When a CuAu(101) coating on W5Si3-structured pentamolybdenum trisilicide (101) is calculated with r2SCAN+rVV10, the work of interfacial separation per unit area is 3.08 J/m², the work of adhesion (limited to the metal's work of cohesion) is 2.81 J/m², the wetting angle is 0 degrees and the interfacial spacing d is 1.85 Å. When Zr3Si(100) (P4_2/n) with a titanium trialuminide (001) (I4/mmm) overlayer is calculated with r2SCAN+rVV10, the interface separation energy is 3.26 J/m², the minimum atom–atom distance between film and substrate is 2.58 Å and the contact potential difference Φ(TiAl3) − Φ(Zr3Si) is 0.72 eV. We ran r2SCAN+rVV10 on silver gallium telluride (101) (I-42d) with a calcium magnesium nitride (0001) (P-3m1) overlayer and found that its interface separation energy is 0.59 J/m², its minimum atom–atom distance between film and substrate is 2.15 Å and its interface dipole potential step ΔV is -1.16 eV. We ran r2SCAN+rVV10 on Ag(111) on RuB2(110) (ruthenium diboride structure) and found that its work of interfacial separation per unit area is 2.47 J/m², its work of adhesion (limited to the metal's work of cohesion) is 2.47 J/m², its wetting angle is 7 degrees and its interfacial spacing d is 2.05 Å. When a molybdenum(110) coating on B-type pentoxide-structured tantalum pentoxide (111) is calculated with r2SCAN+rVV10 (remark: this method failed a lab check: a work of adhesion's change between two substrates), the work of interfacial separation per unit area is 1.88 J/m², the work of adhesion (limited to the metal's work of cohesion) is 1.88 J/m² and the wetting angle is 116 degrees. We ran r2SCAN+rVV10 on scandium oxide (100) (Ia-3) with a HfSiS(001) (P4/nmm) overlayer (remark: this method failed a lab check: work of separation) and found that its interface separation energy is 1.10 J/m². When platinum dioxide (110) (Pnnm) with a magnesium fluoride (110) (P4_2/mnm) overlayer is calculated with r2SCAN+rVV10, the interface separation energy is 2.09 J/m², the minimum atom–atom distance between film and substrate is 2.00 Å and the interface dipole potential step ΔV is -0.70 eV. We ran r2SCAN+rVV10 on InGaP2(100) (P-4m2) [zincblende (110)] with an Y2BiO2(103) (I4/mmm) overlayer (remark: this method failed a lab check: work of separation) and found that its interface separation energy is 0.85 J/m². We ran r2SCAN+rVV10 on ThNi2(10-11) (P6/mmm) with a Ta4AlC3(0001) (P6_3/mmc) overlayer and found that its interface separation energy is 3.90 J/m², its minimum atom–atom distance between film and substrate is 2.53 Å and its contact potential difference Φ(Ta4AlC3) − Φ(ThNi2) is 1.55 eV. When CuPd(110) on In2O3(0001) (corundum structure) is calculated with r2SCAN+rVV10 (remark: this method failed a lab check: a work of adhesion's change between two substrates), the work of interfacial separation per unit area is 1.63 J/m², the work of adhesion (limited to the metal's work of cohesion) is 1.63 J/m² and the wetting angle is 99 degrees. We ran r2SCAN+rVV10 on ScAuSn(110) (F-43m) with a Pd2Ge(10-11) (P-62m) overlayer (remark: this method failed a lab check: work of separation) and found that its interface separation energy is 2.42 J/m². When molybdenum diphosphide (010) (Cmc2_1) with an aluminum(100) (Fm-3m) overlayer is calculated with r2SCAN+rVV10, the interface separation energy is 1.60 J/m², the minimum atom–atom distance between film and substrate is 2.36 Å and the contact potential difference Φ(Al) − Φ(MoP2) is -0.64 eV.